Calculated properties

With GGA-PBEsol, we obtain for In2TeSSe [Cc] a transverse elastic wave velocity in the polycrystal of 1.390 km s⁻¹ and a Debye characteristic temperature from elastic data of 141.6 K. With HSE, we obtain for NiCuAl2 [R3m] a cell volume per atom of 13 Å³ per atom. Calculations on cubic TiCr2 [Fd-3m, cubic] (+3% biaxial strain in the (001) plane) with optB86b-vdW yield a softest optical mode frequency at q = 0 (negative if unstable) of 210.5 cm^-1. With LDA, we obtain for orthorhombic InAl3P2As2 [Cmm2, orthorhombic] (remark: doubtful: it includes the strain energy of another functional's geometry) an E_form of -0.4 eV atom⁻¹. Calculations on hexagonal CaPdTe [P-6m2, hexagonal] with AM05+SOC yield a DOS near E_F (about ±0.2 eV) of 0.231 states/eV per atom and a mean carrier speed at the Fermi energy of 4.209 10⁵ m/s. With PET-OMAD-S+D3(BJ) (machine-learned potential), we obtain for Mg2SnPbS2Se2 [Cm] a bulk modulus K of 64 GPa. With r²SCAN, we obtain for rhombohedral HfZr3Mo6Cr2 [R3m, rhombohedral] a volumetric mass density of 9.027 g/cm3, an average nearest-neighbor distance ⟨d_NN⟩ of 2.763 Å, a unit-cell parameter a of 5.321 Å, a unit cell dimension c of 25.48 Å, a mean nearest-neighbour (NN) distance of hafnium for a coordination number of 16 of 3.127 Å and a mean nearest-neighbour (NN) distance of zirconium for a coordination number of 16 of 3.132 Å. With r²SCAN, we obtain for trigonal BaIrSnO6 [P312, trigonal] (remark: not the ground state; without LO-TO splitting) a highest Γ-point phonon frequency of 702 cm^-1.